We ran hybrid DFT (HSE06) on a two-dimensional (2D) nanosheet of GaB₃N₂P₂ (+2% in-plane uniaxial strain perpendicular to the shortest lattice vector, other dimensions fixed) and found that its nearest-neighbor distance averaged over all atoms is 1.619 angstrom, its vertical distance between the top and bottom atoms is 3.319 angstrom, its d_min(N–first shell) is 1.377 angstrom and its first-shell N bond distance (max.) is 1.429 angstrom.

We ran DFT (r2SCAN) on trigonal Pt₂Al₃ (space group P3̄m1, trigonal) (applied [0001]–[11̄00] shear of +0.75%) and found that its nearest-neighbor distance averaged over all atoms is 2.510 angstrom, its d_min(Pt–first shell) is 2.493 angstrom and its first-shell Pt bond distance (max.) is 2.983 angstrom.

We ran r²SCAN+rVV10 on trigonal WCl₆ (space group P3̄1m, trigonal) (fixed TcCl₆ cell) and found that its nearest-neighbor distance averaged over all atoms is 2.286 angstrom and its average nearest-neighbor distance at the 6-coordinate W site is 2.286 angstrom.

When trigonal CsNiRhCl₆ (space group P3̄1m, trigonal) (applied [112̄0]–[11̄00] shear of +3%) is calculated with DFT (PBEsol), the nearest-neighbor distance averaged over all atoms is 2.424 angstrom, the d_min(Ni–first shell) is 2.308 angstrom and the first-shell Ni bond distance (max.) is 2.357 angstrom.

We ran DFT (PBEsol) on orthorhombic Fe₃Pd₃Pt₂ (space group Pmmm, orthorhombic) (fixed Fe₃Pd₃Ni₂ cell) and found that its nearest-neighbor distance averaged over all atoms is 2.559 angstrom and its average nearest-neighbor distance at the 12-coordinate Pt site is 2.605 angstrom.

We ran DFT (PBEsol) on orthorhombic Fe₇Ni (space group Pmmm, orthorhombic) ((100) biaxial strain, ε_∥ = +2%, ε_⊥ = 0) and found that its nearest-neighbor distance averaged over all atoms is 2.451 angstrom, its d_min(Ni–first shell) is 2.456 angstrom and its first-shell Ni bond distance (max.) is 2.469 angstrom.

We ran DFT (r2SCAN) on trigonal K₂SrPbSi₂O₇ (space group P3, trigonal) (fixed K₂SrPbGe₂O₇ cell) and found that its nearest-neighbor distance averaged over all atoms is 1.913 angstrom and its average nearest-neighbor distance at the 4-coordinate Si site is 1.647 angstrom.

When TiPbSe (space group P4/nmm) (on the lattice of TiGeSe) is calculated with DFT (PBEsol), the nearest-neighbor distance averaged over all atoms is 2.544 angstrom and the average nearest-neighbor distance at the 8-coordinate Pb site is 2.696 angstrom.

When Pb3O4 (space group P21/c) (on the lattice of Sn3O4) is calculated with rVV10, the nearest-neighbor distance averaged over all atoms is 2.204 angstrom and the mean distance between the Pb site and its first-shell neighbors is 2.228 angstrom.

When rhombohedral Mg₂AgO₆Br (space group R3, rhombohedral) (fixed Mg₂AgO₆I cell) is calculated with DFT (r2SCAN) (remark: doubtful: the cell's symmetry or starting geometry may have kept it from a lower structure), the nearest-neighbor distance averaged over all atoms is 1.999 angstrom and the average nearest-neighbor distance at the 6-coordinate Br site is 2.009 angstrom.

We ran r²SCAN+D3(BJ) on tetragonal MnFeSe₂ (space group P4̄m2, tetragonal) (uniaxially strained by +3% along [001], zero transverse strain) and found that its nearest-neighbor distance averaged over all atoms is 2.402 angstrom, its d_min(Mn–first shell) is 2.402 angstrom and its first-shell Mn bond distance (max.) is 2.511 angstrom.

We ran DFT (r2SCAN) on SrNiSi2 (space group Cmcm) (on the lattice of SrNiGe2) and found that its nearest-neighbor distance averaged over all atoms is 2.599 angstrom and its mean distance between the Si site and its first-shell neighbors is 2.460 angstrom.

When tetragonal Cu₂ZnGeS₄ (space group P4̄2m, tetragonal) (fixed Cu₂ZnSnS₄ cell) is calculated with DFT (r2SCAN), the nearest-neighbor distance averaged over all atoms is 2.325 angstrom and the average nearest-neighbor distance at the 4-coordinate Ge site is 2.306 angstrom.

When hexagonal VMoP₂ (space group P6₃/mmc, hexagonal) (fixed MnMoP₂ cell) is calculated with DFT (r2SCAN), the nearest-neighbor distance averaged over all atoms is 2.394 angstrom and the average nearest-neighbor distance at the 6-coordinate V site is 2.379 angstrom.

When trigonal In₄GaAlN₆ (space group P3, trigonal) (applied [112̄0]–[11̄00] shear of +3%) is calculated with DFT (r2SCAN), the nearest-neighbor distance averaged over all atoms is 2.006 angstrom, the d_min(Al–first shell) is 1.873 angstrom and the first-shell Al bond distance (max.) is 1.946 angstrom.

We ran DFT (PBEsol) on tetragonal Au₂CoSn (space group P4/mmm, tetragonal) (remark: doubtful) and found that its nearest-neighbor distance averaged over all atoms is 2.691 angstrom and its lattice constant c is 5.539 angstrom.

We ran DFT (r2SCAN) on NbAl6 (space group C2/m) (+1.6% uniaxial strain along [001], other dimensions held) and found that its nearest-neighbor distance averaged over all atoms is 2.779 angstrom, its d_min(Nb–first shell) is 2.823 angstrom and its first-shell Nb bond distance (max.) is 2.876 angstrom.

We ran rev-vdW-DF2 on monoclinic Ge₂TiSe₂Te₂ (space group C2/m, monoclinic) (fixed Ge₂SnSe₂Te₂ cell) and found that its nearest-neighbor distance averaged over all atoms is 2.617 angstrom and its average nearest-neighbor distance at the 6-coordinate Ti site is 2.717 angstrom.

We ran DFT (r2SCAN) on tetragonal TiNbO₄ (space group I4̄m2, tetragonal) (fixed TiVO₄ cell) and found that its nearest-neighbor distance averaged over all atoms is 1.912 angstrom and its average nearest-neighbor distance at the 6-coordinate Nb site is 1.950 angstrom.

We ran DFT (PBEsol) on monoclinic Pd₂Cu₃In₂ (space group C2/m, monoclinic) (fixed Pd₂Au₃In₂ cell) and found that its nearest-neighbor distance averaged over all atoms is 2.787 angstrom and its average nearest-neighbor distance at the 12-coordinate Cu site is 2.901 angstrom.

When orthorhombic ordered Rb₂MgSn₀.₅Si₀.₅ (space group Amm2, orthorhombic) (fixed Cs₄Mg₂SnSi cell) is calculated with DFT (r2SCAN), the nearest-neighbor distance averaged over all atoms is 3.324 angstrom and the average nearest-neighbor distance at the 15-coordinate Rb site is 4.308 angstrom.

When trigonal MnSe₂ (space group P3̄m1, trigonal) (120° spin spiral) is calculated with rev-vdW-DF2, the nearest-neighbor distance averaged over all atoms is 2.459 angstrom.

We ran DFT (r2SCAN) on TiCo4Cu (space group F-43m) (on the lattice of TiCo4Pt) (remark: doubtful) and found that its nearest-neighbor distance averaged over all atoms is 2.489 angstrom and its average nearest-neighbor distance at the 16-coordinate Cu site is 2.794 angstrom.

When B11 TiCu (applied [110]–[001] shear of +2.25%) is calculated with DFT (r2SCAN), the nearest-neighbor distance averaged over all atoms is 2.549 angstrom, the d_min(Ti–first shell) is 2.593 angstrom and the first-shell Ti bond distance (max.) is 3.147 angstrom.

We ran DFT (r2SCAN) on tetragonal W₂IrPtNi₂ (space group P4mm, tetragonal) (fixed W₂CoPtNi₂ cell) and found that its nearest-neighbor distance averaged over all atoms is 2.606 angstrom and its average nearest-neighbor distance at the 12-coordinate Ir site is 2.709 angstrom.

When monoclinic Nb₁₇O₄₇ (space group P2/m, monoclinic) (fixed W₁₇O₄₇ cell) is calculated with DFT (PBEsol), the nearest-neighbor distance averaged over all atoms is 1.905 angstrom and the mean distance between the Nb site and its first-shell neighbors is 1.957 angstrom.

We ran DFT (PBEsol) on hexagonal CrS (space group P6₃/mmc, hexagonal) (fixed CrSe cell) and found that its nearest-neighbor distance averaged over all atoms is 2.575 angstrom and its average nearest-neighbor distance at the 6-coordinate S site is 2.575 angstrom.

We ran DFT (r2SCAN) on tetragonal MgHf₂Ni₉ (space group P4/mmm, tetragonal) ((001) biaxial strain, ε_∥ = +2.4%, ε_⊥ = 0) and found that its nearest-neighbor distance averaged over all atoms is 2.602 angstrom, its d_min(Ni–first shell) is 2.585 angstrom and its first-shell Ni bond distance (max.) is 2.657 angstrom.

We ran DFT (r2SCAN) on orthorhombic K₇CuO₄ (space group Imm2, orthorhombic) (fixed K₇NaO₄ cell) and found that its nearest-neighbor distance averaged over all atoms is 2.396 angstrom and its average nearest-neighbor distance at the 3-coordinate Cu site is 2.078 angstrom.

When monoclinic ordered Sc₂Si₀.₅Ge₀.₅Se (space group P2/m, monoclinic) (fixed Sc₄SiGeS₂ cell) is calculated with DFT (r2SCAN), the nearest-neighbor distance averaged over all atoms is 2.666 angstrom and the average nearest-neighbor distance at the 6-coordinate Se site is 2.730 angstrom.

We ran DFT (r2SCAN) on Ge2Si7C (space group Imm2) (+3% shear strain between [010] and [100]) and found that its nearest-neighbor distance averaged over all atoms is 2.260 angstrom, its d_min(Ge–first shell) is 2.175 angstrom and its first-shell Ge bond distance (max.) is 2.358 angstrom.

We ran r²SCAN+D3(BJ) on Ga7AlTe2Se6 (space group P3m1) (+2% uniaxial strain along [1-100], other dimensions held) and found that its nearest-neighbor distance averaged over all atoms is 2.480 angstrom, its d_min(Te–first shell) is 2.608 angstrom and its first-shell Te bond distance (max.) is 2.615 angstrom.